monoclinic BiAgSrSe₃ [P2₁/m], (010) surface, 6.3 Å film by r2SCAN+D3(BJ) => ionization potential (IP) 4.88 eV
SrHfO3 [Cmcm], Er substituting for Sr (8-fold site), 12.5% Er by GGA-PBEsol => cell length a 8.065 angstrom, b-axis lattice constant 8.160 angstrom, lattice constant c 8.167 angstrom, ⟨d⟩ from the doped site to its 8 NNs 2.665 angstrom, per-atom volume change ΔV/V0 -0.544 %
monoclinic MnKF₃ [P2₁/m], (001) surface, 8.8 Å film by LDA+U (remark: not the ground state) => net magnetization 1.00 Bohr magnetons per atom
TiMo2Al [F-43m], (110) surface, 8.8 Å film by HSE06 => N(E) within ~0.2 eV of EF 0.441 states/eV per atom
B2CS [I-42d], (110) surface, 7.3 Å film by GW (G0W0@PBEsol) => calculated electronic band gap 1.76 eV
monoclinic Ga₂InP₃ [C2/m], (100) surface, 6.0 Å film by r²SCAN => ionization potential (IP) 4.83 eV
cubic InAgFr₂Cl₆ [Fm3̄m], Zn_{In}, 1 in 4 by HSE06 (remark: doubtful) => total spin moment per cell 0.250 μB, maximum spin magnetic moment on a single atom 0.027 μB
LaY3O6 [R3], neutral Y vacancy (site 1 of 3), 30-atom cell by revPBE0 => calculated largest energy gap near the Fermi level 3.927 eV, calculated occupied-unoccupied gap 0.996 eV, total spin moment per cell 3 μB, maximum spin magnetic moment on a single atom 0.688 μB